First-principles data

At the r²SCAN+rVV10 level, Tl<sub>2</sub>HgSnSe<sub>4</sub> (space group I-42m) shows a nearest neighbours (Sn–Se) of 2.55 Å, a nearest neighbours (Hg–Se) of 2.72 Å and a nearest neighbours (Tl–Se) of 3.37 Å.
At the r2SCAN level, Rb<sub>3</sub>GaO<sub>3</sub> (space group C2/m) shows a nearest neighbours (Ga–O) of 1.84 Å and a nearest neighbours (Rb–O) of 2.71 Å.
According to r2SCAN, Mg<sub>30</sub>CdZnO<sub>32</sub> (space group P4/mmm) has a nearest neighbours (Mg–O) of 2.00 Å, a nearest neighbours (Zn–O) of 2.00 Å and a nearest neighbours (Cd–O) of 2.22 Å.
According to r²SCAN+U, TlFe<sub>3</sub>(SO<sub>4</sub>)<sub>2</sub>(OH)<sub>6</sub> (space group R-3m) has a nearest neighbours (H–O) of 0.97 Å, a nearest neighbours (S–O) of 1.46 Å, a nearest neighbours (Fe–O) of 2.00 Å and a nearest neighbours (Tl–O) of 2.92 Å.